Simulation summary

Calculations on interstitial O (1.5 Å into the orthorhombic Hf0.5Zr0.5O2 from the electrode's outer plane that the polarization points away from; nearest its centre are O at 0.0 Å, Ti at 2.0 Å and Zr at 2.2 Å) in a stack of TiN(111)/o-Hf$_{0.5}$Zr$_{0.5}$O$_{2}$/TiN(111) heterostructure with extra O at an areal density of 5.6 nm⁻² with PBEsol on r2SCAN geometries (remark: atoms' shifts narrowly missed their lab check; one small model of the interface; the oxide has a head-to-head domain wall; includes a wider rearrangement of the stack; atoms move off their sites) yield an initial-state Ti 2p binding-energy shift caused by the defect (one atom 2.9 Å from the defect's centre) of -0.35 eV, an initial-state O 1s binding-energy shift caused by the defect (one atom 3.2 Å from the defect's centre) of -0.40 eV, an initial-state N 1s binding-energy shift caused by the defect (one atom 3.3 Å from the defect's centre) of 0.08 eV and an initial-state Ti 2p binding-energy shift caused by the defect (one atom 3.3 Å from the defect's centre) of -0.01 eV.